Simulation summary

| Formula | Functional | Barrier height for holes going from SnS2 to GeO2 [eV] | Barrier height for electrons going from GeO2 to SnS2 [eV] |
|---|---|---|---|
| SnS2(0001)/tetragonal GeO2(110) | r2SCAN+rVV10 with HSE06 band edges | 1.99 | 0.53 |